Sc3(SeO3)4F (P6_3)
functional: DFT-r2SCAN
splitting of the top two valence bands: 0.00 eV

Tl5PS4Cl2 (Amm2)
functional: r2SCAN+rVV10
splitting of the top two valence bands: 0.33 eV

HgC2NH8Br3 (P2_1/m)
functional: r2SCAN+rVV10
splitting of the top two valence bands: 0.00 eV

PtICl3 (C2/m)
functional: r2SCAN+rVV10
splitting of the top two valence bands: 0.11 eV

Rb5SrNbP4 (Cc)
functional: r2SCAN+rVV10
splitting of the top two valence bands: 0.05 eV

Y6PoO12 (R-3)
functional: DFT-r2SCAN
splitting of the top two valence bands: 0.00 eV

Ca4BiI5 (C2/m)
functional: r2SCAN+rVV10
splitting of the top two valence bands: 0.54 eV

TlVTeO6 (P312)
functional: DFT-r2SCAN
splitting of the top two valence bands: 1.53 eV